With AFQMC on cohesion (against r²SCAN), we obtain for MgZnSe2 (space group I-42d) a change in cohesive energy on going from DFT to auxiliary-field QMC of 0.01 eV/atom.
With AFQMC on cohesion (against r²SCAN), we obtain for AlYCO (space group P6_3mc) a change in cohesive energy on going from DFT to auxiliary-field QMC of 0.05 eV/atom.
Calculations on BiNaO2 (space group C2/c) with AFQMC on cohesion (against r²SCAN) yield a change in cohesive energy on going from DFT to auxiliary-field QMC of 0.02 eV/atom.
Calculations on CaLi2I4 (space group Cmmm) with AFQMC on cohesion (against r²SCAN+rVV10) yield a change in cohesive energy on going from DFT to auxiliary-field QMC of 0.00 eV/atom.
With AFQMC on cohesion (against r²SCAN+rVV10), we obtain for chalcopyrite SnBeAs2 a change in cohesive energy on going from DFT to auxiliary-field QMC of -0.14 eV/atom.
With AFQMC on cohesion (against r²SCAN), we obtain for SrGeB2O6 (space group R-3) a change in cohesive energy on going from DFT to auxiliary-field QMC of -0.04 eV/atom.
With AFQMC on cohesion (against r²SCAN), we obtain for double perovskite MoZnBa2O6 a change in cohesive energy on going from DFT to auxiliary-field QMC of -0.02 eV/atom.
With AFQMC on cohesion (against r²SCAN), we obtain for LiBO2 (space group P21/c) a change in cohesive energy on going from DFT to auxiliary-field QMC of -0.03 eV/atom.
With AFQMC on cohesion (against r²SCAN), we obtain for ilmenite cadmium metastannate (space group R-3) a change in cohesive energy on going from DFT to auxiliary-field QMC of 0.02 eV/atom.
With AFQMC on cohesion (against r²SCAN), we obtain for CdLiRbO2 (space group C2/m) a change in cohesive energy on going from DFT to auxiliary-field QMC of 0.01 eV/atom.
With AFQMC on cohesion (against r²SCAN), we obtain for alpha-PbO2-type germania a change in cohesive energy on going from DFT to auxiliary-field QMC of 0.04 eV/atom.
With AFQMC on cohesion (against r²SCAN+rVV10), we obtain for rubidium hexachlorostannate (space group Fm-3m) a change in cohesive energy on going from DFT to auxiliary-field QMC of -0.03 eV/atom.